We ran LAK on r2SCAN geometries on an In atom (bonded to 5 O at 2.12 to 2.17 Å) in melt-quenched amorphous InGaZnO4 (quench rate 270 K/ps) (sample 2, generated by quenching, no defect introduced) (remark: such values missed their lab check, which had only other elements; a learned potential made the glass) and found that its C_Q(¹¹⁵In) is 218 MHz.